Simulation summary

[r²SCAN+SOC] SnHf2GeO8 [Cmm2, #35], titanium-for-tin substitution (Ti_Sn), substitution level 1/4: substitutional energy = -4.4 eV
[DFT (PBEsol)] RuCo4Ni3 [Pmm2], (110) surface, 8.1 Å film: γ_surf = 2.5 J/m^2
[r2SCAN meta-GGA] Ge7C [Pm, #6]: unit-cell parameter a = 6.288 Å, cell length b = 3.804 Å, c = 6.624 Å
[DFT (PBEsol)] NbTaO5 [Pmc21, #26]: V/N = 17 Å^3/atom
[r2SCAN meta-GGA] Al2PN [Cm, #8], oxygen-for-phosphorus substitution (O_P) (site 1 of 2), substitution level 1/9: unit-cell parameter a = 6.015 Å, cell length b = 10.42 Å, c = 5.491 Å, lattice volume change on a per-atom basis = -1.853 %
[mBEEF] iron tetraphosphide (FeP4), (110) thin film, t ≈ 9 Å, outermost P atoms replaced with Sb: ionization potential (IP) = 4.9 eV
[HSEsol] Zn4CdSeTe4 (100) [Imm2, #44], film thickness 4.3 Å: ionization potential (IP) = 6.1 eV
[HSE06 hybrid DFT] VK3O8 [I-42m, #121], titanium-for-vanadium substitution (Ti_V), substitution level 1/4: calculated HOMO-LUMO gap = 0.588 eV, total spin moment per cell = 1 Bohr magnetons, maximum site-projected spin moment = 0.129 Bohr magnetons
[WC] cubic SrTiO3 [Pm-3m], W substituting for Ti, 1 in 8 (remark: doubtful: the moment doesn't fit the electron count, so bands are partly filled on this k-mesh): total spin moment per cell = 0.727 Bohr magnetons, maximum site-projected spin moment = 0.122 Bohr magnetons
[HSE06 hybrid DFT] Mo6NbTaTi (100) [Fmm2, #42], film thickness 9.1 Å (remark: doubtful: it includes the strain energy of another functional's geometry): γ_surf = 2.9 J/m^2
[r2SCAN meta-GGA] GaBa5 (110) [P4/mmm, #123], film thickness 8.8 Å: density of states within about 0.2 eV of the Fermi energy = 1.472 states/eV per atom
[r²SCAN+D4] Ga5As4Sb [I-4], neutral As interstitial, 40-atom cell, from the pure elements (remark: doubtful: it includes the strain energy of another functional's geometry): ΔE_f = 3.3 eV